First-principles data

| crystal | space group | case | method | remark | result |
|---|---|---|---|---|---|
| CoFe2Sn | F-43m | Sn-site Pb (Pb_Sn), 1 of 8 replaced | PBEsol | - | substitutional energy 1.5 eV |
| BeNa2Se4Si | I-4 | - | HSE06 | - | me* 0.25 m_0 |
| ordered Sc0.875Al0.125N | R-3m | - | r²SCAN+D3(BJ) | - | average high-frequency dielectric constant 9.480; static refractive index n(0) averaged over directions 3.079 |
| MoS8Ta2Zr | Pmm2 | neutral S vacancy (V_S) (next to 1 Ta and 2 Zr), 24-atom simulation cell | r²SCAN+rVV10 | - | avg. 1NN radial relaxation around the defect (+ outward, − inward) 0.196 Å; displacement d_max of the most displaced host atom 0.429 Å |
| InMg3Rh3 | R-3m | - | HSE12 | - | density of states N(E) averaged over approximately EF ± 0.4 eV 0.200 states/eV per atom |
| MgSb2Sn (110) | I-42d | 4.6 Å slab | HSE06 | - | γ_surf 0.4 J m-2 |
| Al2In2N5Sc | Cm | neutral antisite Sc on the Al sublattice (Sc_Al) (site 2 of 2), 30 atoms per supercell, pure elements as reference | PBEsol | - | energy of formation -1.7 eV |
| TaNb3W8 | Cm | - | PET-OMAD-S (machine-learned potential) | - | formation energy per atom 0.0 eV/atom |
| Te3Y2 (001) | Fddd | 6.4 Å slab | r²SCAN+SOC | doubtful: it includes the strain energy of another functional's geometry | γ_surf 0.5 J m-2 |
| Al4Cu5Ni (010) | Cm | 8.1 Å slab | PET-OMat-S (machine-learned potential) | - | γ_surf 1.4 J m-2 |
| AgCuSn | F-43m | In substituting for Ag, 1 in 8 | r2SCAN | - | substitutional energy -0.5 eV |
| CdPbSe2 (10-10) | P6_3mc | 7.3 Å slab | HSE06@PBE | - | calculated direct gap Eg,dir 2.112 eV |